Computed values

| Formula | Space group | Case | Theory | Result |
|---|---|---|---|---|
| Mo2Nb2S7Se | Pm | antimony replacing sulfur (Sb(S)) (site 2 of 7), 1 of 14 replaced | DFT-LDA | density of states N(E) averaged over approximately EF ± 0.4 eV 0.505 states/eV per atom |
| Sr2Mg5In3 | P-4m2 | neutral In-on-Mg antisite (site 1 of 4), 30-atom cell | DFT (PBEsol) | density of states N(E) averaged over approximately EF ± 0.4 eV 0.483 states/eV per atom |
| CmSe2 | P4/nmm | - | DFT-LDA | density of states N(E) averaged over approximately EF ± 0.4 eV 0.275 states/eV per atom; highest spin moment of any atom 6.621 Bohr magnetons |
| WGe2 | I4/mmm | antimony replacing tungsten (Sb(W)), 1 of 9 replaced | SOGGA11 | density of states N(E) averaged over approximately EF ± 0.4 eV 0.320 states/eV per atom |